First-principles data

Calculations on an O atom (bonded to 2 Ga and 1 Zn at 1.85 to 1.96 Å) in a-InGaZnO4 at a low density of 5.53 g/cm³ (quenched structure 4, no defects) with HSE06 on r2SCAN geometries (remark: such values missed their lab check; a learned potential made the glass) yield a ¹⁷O quadrupole coupling constant (C_Q) of 5.36 MHz.